{"compound": "Ta7Ru16Al9", "space_group": "Fm-3m", "method": "r2SCAN", "magnetic moment [μB/atom]": 0.00}